gas-phase reaction OsCp2 + H2O → OsCp(OH) + CpH by transition-state theory on ωB97M(2)//PBE0-D3(BJ) (remark: not checked against measurements; the saddle lies below the separated products; the barrier from the reactants' complex may be much higher) => log10 of the rate per molecule in s⁻¹ under 100 Pa of the co-reactant (200 °C) -21.8, log10 of the rate per molecule in s⁻¹ under 100 Pa of the co-reactant (300 °C) -17.4, log10 of the rate per molecule in s⁻¹ under 100 Pa of the co-reactant (400 °C) -14.2